Computed values

| Formula | Symmetry | System | Theory | Remark | log10 of the diffusion coefficient in m²/s at 100 °C | log10 of the diffusion coefficient in m²/s at 400 °C | log10 of the diffusion coefficient in m²/s at 800 °C | Activation energy for diffusion from the Arrhenius slope at 400 °C [eV] | log₁₀[D₀/(m² s⁻¹)] at 400 °C |
|---|---|---|---|---|---|---|---|---|---|
| TaN (tantalum nitride) | P-62m | interstitial carbon (C_i) diffusion, at rest C takes a site of N and pushes that atom out, in the fastest direction, along [001] | PBEsol + harmonic transition-state theory on rescaled r²SCAN geometries and vibrations | not checked against measurements; the lowest interstitial has a host atom off its site, which may take a high barrier to reach; in the undisturbed crystal it would dissolve less, bind to vacancies much more strongly and perhaps move faster; one saddle of the network is mostly a move of host atoms, with an assumed prefactor; a lower path may have been missed; most of the impurity would be trapped at vacancies, so a measured diffusivity would be lower; reaching this path from the most stable site may cost more | -68.6 | -41.3 | -28.6 | 4.53 | -7.4 |
| TiAlN2 (titanium aluminum nitride) | I41/amd | interstitial bromine (Br_i) diffusion, at rest Br takes a site of N and pushes that atom out, in the slowest direction, along [001] | r²SCAN + harmonic transition-state theory | not checked against measurements; the small cell strains the interstitial, raising its energy; the small cell strains the saddle, raising its energy; one saddle of the network is mostly a move of host atoms, with an assumed prefactor; a lower path may have been missed; most of the impurity would be trapped at vacancies, so a measured diffusivity would be lower | -69.3 | -41.3 | -28.4 | 4.64 | -6.6 |
| Ti2AlC (titanium aluminum carbide) | P63/mmc | interstitial fluorine (F_i) diffusion, in the fastest direction, within the (001) plane | PBEsol + harmonic transition-state theory on rescaled r²SCAN geometries and vibrations | not checked against measurements; one saddle of the network is mostly a move of host atoms, with an assumed prefactor | -20.1 | -14.0 | -11.1 | 1.03 | -6.3 |